InPt$_{2}$Mg [I4/mmm, tetragonal] by r²SCAN (remark: without LO-TO splitting) => highest optical phonon frequency at Γ 285 1/cm
AlB4P3As2 [R3m], at 1.5 GPa by GGA-PBEsol (remark: without LO-TO splitting) => highest optical phonon frequency at Γ 768 1/cm
Cd$_{2}$BaS$_{3}$ [Immm, orthorhombic], at the lattice parameters of BaSr$_{2}$S$_{3}$ by DFT-LDA (remark: without LO-TO splitting) => highest optical phonon frequency at Γ 239 1/cm
Al$_{2}$Pt$_{2}$La [P4/mmm, tetragonal] by r²SCAN (remark: without LO-TO splitting) => highest optical phonon frequency at Γ 349 1/cm
CoTlCl$_{3}$ [P6$_{3}$/mmc, hexagonal], -2.4% (10-10) biaxial strain, out-of-plane dimension fixed by PET-OMat-S (machine-learned potential) (remark: without LO-TO splitting) => highest optical phonon frequency at Γ 263 1/cm
TlPN$_{2}$ [Fd-3m, cubic] by HSE (remark: without LO-TO splitting) => highest optical phonon frequency at Γ 1296 1/cm
InMgZr$_{2}$ [Pmmm, orthorhombic] by HISS (remark: without LO-TO splitting) => highest optical phonon frequency at Γ 254 1/cm
Nb$_{3}$HfC$_{4}$ [Cmmm, orthorhombic] by GGA-PBEsol (remark: without LO-TO splitting) => highest optical phonon frequency at Γ 695 1/cm
Ag2GeS2Te [Cmc21], +4.5% shear strain between [010] and [001] by HISS (remark: without LO-TO splitting) => highest optical phonon frequency at Γ 428 1/cm
NiLa$_{2}$N$_{2}$ [I4/mmm, tetragonal] by HSE12 (remark: without LO-TO splitting) => highest optical phonon frequency at Γ 545 1/cm
CrTaC [P3m1, trigonal], +1.5% (11-20) biaxial strain, out-of-plane dimension fixed by PET-OMat-S (machine-learned potential) (remark: without LO-TO splitting) => highest optical phonon frequency at Γ 625 1/cm
CaFeO3 [Pm-3m], on the lattice of BaFeO3 by PET-OMat-S (machine-learned potential) (remark: without LO-TO splitting) => highest optical phonon frequency at Γ 442 1/cm
CoFeRe [P3m1, trigonal] by PET-OMat-S (machine-learned potential) (remark: without LO-TO splitting) => highest optical phonon frequency at Γ 265 1/cm
BaSrLaRuO6 [R3], +3% uniaxial strain along [11-20], other dimensions held by HSE (remark: not the ground state; without LO-TO splitting) => highest optical phonon frequency at Γ 723 1/cm
Mg2Zn3Se4Te [Imm2], at 6 GPa by GGA-PBEsol (remark: without LO-TO splitting) => highest optical phonon frequency at Γ 363 1/cm
AlFeLa$_{2}$O$_{6}$ [I4/m, tetragonal], -1.5% isotropic strain within the (001) plane by GGA-PBEsol (remark: not the ground state; without LO-TO splitting) => highest optical phonon frequency at Γ 733 1/cm
Ag$_{2}$BaSi$_{2}$ [I4/mmm, tetragonal], -1% isotropic strain within the (110) plane by PET-OMat-S (machine-learned potential) (remark: without LO-TO splitting) => highest optical phonon frequency at Γ 365 1/cm
Mg2ZrTiO6 [C2/m] by GGA-PBEsol (remark: without LO-TO splitting) => highest optical phonon frequency at Γ 786 1/cm
Ga2Al3Sb3As2 [Imm2] by GGA-PBEsol (remark: without LO-TO splitting) => highest optical phonon frequency at Γ 338 1/cm
AlTaSe4 [P2/c] by GGA-PBEsol (remark: without LO-TO splitting) => highest optical phonon frequency at Γ 332 1/cm
Cs5AgBr4 [I4/mmm] by GGA-PBEsol (remark: without LO-TO splitting) => highest optical phonon frequency at Γ 90 1/cm
CdAg$_{2}$GeS$_{2}$Se$_{2}$ [Fmm2, orthorhombic] by PET-OMat-S (machine-learned potential) (remark: without LO-TO splitting) => highest optical phonon frequency at Γ 319 1/cm
Ba3As2P [P-62m] by PET-OMAD-S+D3(BJ) (machine-learned potential) (remark: without LO-TO splitting) => highest optical phonon frequency at Γ 425 1/cm
LaTeO$_{3}$F [P-1, triclinic], +0.5% [100] uniaxial strain by r²SCAN (remark: without LO-TO splitting) => highest optical phonon frequency at Γ 788 1/cm